Computed values

Task: estimate the PBEsol result for ordered Cs0.25Rb0.75HPo (Imm2).
Answer: lattice constant a 6.038 Å, lattice constant b 12.79 Å, lattice constant c 10.37 Å, density 5.099 g/cm³ and mean distance to the nearest neighbour 2.374 Å

Q: What does r2SCAN give for LaCoSi3 (Fmm2)?
A: The lattice constant a is 5.893 Å, the lattice constant b is 5.891 Å, the lattice constant c is 9.646 Å, the density is 5.596 g/cm³, the mean distance to the nearest neighbour is 2.439 Å and the mean distance from Co to its 5 nearest neighbours is 2.291 Å.